Computed values

r2SCAN predicts that Ba2O28S8Si (P21/c) has an elastic constant (C44) of 13.0 GPa, an elastic constant (C55) of 11.8 GPa, an elastic constant (C66) of 6.9 GPa, an elastic constant (C15) of -1.6 GPa, an elastic constant (C25) of -2.0 GPa and an elastic constant (C35) of -2.0 GPa.